[r²SCAN with HSE06 band edges] ferroelectric LiTaO3 (R3c), interstitial Ag (remark: a lower state may be missing; a further charge may be stable): lowest stable net charge = 0.00 e
[r²SCAN with HSE06 band edges] Si2CN4 (Aea2), H on N's site, on the 8b site with 1 C neighbours at a mean 1.21 Å (remark: the carriers may be the host's own; a charge may not be stable): lowest stable net charge = -3 e
[DD-RSH-CAM] rhombohedral LN (R3c), Na at the Nb position (Na_Nb): lowest stable net charge = -4 e
[DD-RSH-CAM] zirconium orthosilicate (I41/amd), Pt at an interstitial site (Pt_i) (remark: a further charge may be stable; a lower state may be missing; the carriers may be the host's own; a charge may not be stable; this method missed its lab check): lowest stable net charge = -3 e
[HSE] ordered Hf0.5Zr0.5O2 (P21), K at the Zr position (K_Zr), atomically ordered alloy: lowest stable net charge = -3 e
[HSE] ordered Ga0.875Al0.125As (F-43m), W at the Ga position (W_Ga), ordered alloy, Wyckoff position 4a, coordinated by 4 As at an average distance of 2.46 Å (remark: a charge may not be stable): lowest stable net charge = -1 e
[DD-RSH-CAM] zinc-blende aluminium phosphide (F-43m), Rh at the Al position (Rh_Al): lowest stable net charge = -1 e
[DD-RSH-CAM] galena (lead(II) sulfide), Rh at the Pb position (Rh_Pb) (remark: a charge may not be stable; this method missed its lab check): lowest stable net charge = -1 e
[DD-RSH-CAM] zinc-blende indium(III) antimonide (F-43m), Co at an interstitial site (Co_i) (remark: a lower state may be missing; a further charge may be stable; this method missed its lab check): lowest stable net charge = 0.00 e
[DD-RSH-CAM] aluminum antimonide (F-43m), B at an interstitial site (B_i) (remark: a charge may not be stable; a lower state may be missing; a further charge may be stable; this method missed its lab check): lowest stable net charge = -2 e
[HSE] ordered Mg0.5Zn0.5O (Pmc21), F at an interstitial site (F_i), atomically ordered alloy (remark: a lower state may be missing; this method missed its lab check): lowest stable net charge = -1 e
[HSE] tetragonal germania, Fe at an interstitial site (Fe_i) (remark: a lower state may be missing; a further charge may be stable; this method missed its lab check): lowest stable net charge = 0.00 e